When Zn₂SnCdO₄ in C2/m is calculated with LDA (remark: doubtful: it includes the strain energy of another functional's geometry), the formation energy from the elements is -1.34 eV atom⁻¹. We ran PBE+D3(BJ) on Hf₄S₅Te₃ in Pm (under uniaxial strain of +3% in the [010] direction, other dimensions fixed) and found that its energy difference ΔE with respect to the unstrained lattice is 6.094 meV atom⁻¹ and its longitudinal stress in uniaxial tension (+) or compression (−) is 2.917 GPa. We ran MACE-MPA-0 (machine-learned potential) on Ga₂InScO₆ in Cm (+3% isotropic strain within the (001) plane) and found that its mean atomic volume is 13.0 Å^3/atom. When InSc2AlN4 in P-4m2 (+1.5% biaxial strain in the (001) plane, other dimensions held) is calculated with r²SCAN (remark: doubtful), the mh* (harmonic average over directions) is 8.773 m0. When NiCo₃Sb₂As₆ in P2/m is calculated with PBE, the largest on-site spin moment is 0.000 μB. When AlScN₂ in C2/m (-1% [001] uniaxial strain) is calculated with PBEsol, the energy difference ΔE with respect to the unstrained lattice is 1.180 meV atom⁻¹ and the longitudinal stress in uniaxial tension (+) or compression (−) is -3.899 GPa. We ran LDA on WSeTe in P-3m1 (remark: without LO-TO splitting) and found that its ω_max(Γ) is 284 cm^-1. When Li2AgCl3 in Immm (+2.4% biaxial strain in the (100) plane) is calculated with PBE (remark: doubtful), the mh* (harmonic average over directions) is 1.333 m0. When Sc₂LaS₄Br in P4/mmm is calculated with PBEsol, the Voigt–Reuss–Hill shear modulus is 15.35 GPa, the Young's modulus (Voigt–Reuss–Hill average) is 42.27 GPa, the C11 is 92.41 GPa, the C12 is 59.85 GPa and the C13 is 36.50 GPa. When MgSiN₂ in R3m (-1.5% isotropic strain within the (0001) plane) is calculated with rSCAN, the CBM effective mass is 0.41 m0. We ran rSCAN on VNbZr₂Si₄ in Pmmm and found that its density of states N(E) averaged over approximately EF ± 0.2 eV is 0.553 states/eV per atom. When TiNbAl2 in Pmmm is calculated with PET-OMat-S (machine-learned potential), the mean atomic volume is 16.5 Å^3/atom. When Sn2VSiGe4 in Pm (on the lattice of Sn2PbSiGe4) is calculated with LDA, the magnetic moment per atom is 0.12 Bohr magnetons per atom. We ran PBE+D3(BJ) on VLi₂F₆ in P-3m1 and found that its formation energy from the elements is -2.84 eV atom⁻¹. We ran HSE03 on AlIn₂ScN₄ in P-42m (in the ScGa₂AlN₄ lattice) and found that its calculated min. direct gap is 3.083 eV. We ran PBE on KLiNb2O6 in R3 and found that its mean atomic volume is 13.1 Å^3/atom.